Compound; Symmetry; System; Method; Result; measured
thallium palladium sulfide TlPd2S3; R-3m; -; DFT (r2SCAN); "optical dielectric constant 12.64; lowest optical phonon frequency ω_opt(Γ) 38 1/cm; highest Γ-point phonon frequency including LO–TO splitting 333 1/cm"; -
Zn2AlAsSe2; Imm2; -; r²SCAN+rVV10; "mass per unit volume 4.80 g/cm³; decomposition energy (negative if stable) 9 meV per atom; E_coh per atom 3.34 eV/atom"; -
chromium boride CrB4; Pnnm; -; DFT (r2SCAN); net magnetic moment μ 0.0 μB per atom; -
PbBiO2Br; Cmcm; -; hybrid DFT (HSE06); calculated electronic band gap 3.0 eV; PbBiO2Br (I4/mmm): band gap = 2.47 eV
MgPt2Hg; P4/mmm; -; DFT (r2SCAN); "mass per unit volume 15.53 g/cm³; decomposition energy (negative if stable) 53 meV per atom; E_coh per atom 3.90 eV/atom; N(E_F) 0.25 per eV per atom"; -
LiHfRh2 intermetallic; Fm-3m; -; DFT (r2SCAN); net magnetic moment μ 0.0 μB per atom; -
RbAgSe; Cmcm; -; r²SCAN+rVV10; net magnetic moment μ 0.0 μB per atom; -
MgCdSi2As4; P222_1; -; HSE06 with spin-orbit coupling; "HSE06 direct–fundamental gap difference including SOC 0.00 eV; SOC-induced band gap narrowing (HSE06) 0.05 eV"; -
ZrSiO4; I41/amd; element: Si, hole: half; r²SCAN, with half a hole; "first-inflection energy of the Si 1s absorption edge with half a core electron removed 1844.1 eV; photon energy of the first Si 1s absorption maximum with half a core electron removed 1848.9 eV; σ_abs at the first Si K-edge peak (0.5 core hole) 0.330 Mb; highest-intensity Si K-edge XAS peak position (HCH) 1848.9 eV"; -
Ti3PO2; P-3m1; -; DFT (r2SCAN); formation enthalpy -2.0 eV/atom; -
CaFeAgAs2; P21/c; -; DFT (r2SCAN); "minimum directional electron effective mass 0.75 m_0; maximum directional electron effective mass 2.58 m_0; conduction-band density of states effective mass 1.29 m_0; vertical energy gap from the conduction band edge to the next band up 0.08 eV; closest approach in energy of the next band to the lowest conduction band in the vicinity of the CBM 0.01 eV; energy separation between the CBM and the opposite-spin conduction band edge 0.00 eV"; -
InTiTaO6; P42; -; r²SCAN, of the electrons alone, at long wavelengths; "refr. index 2.322; birefringence 0.090"; -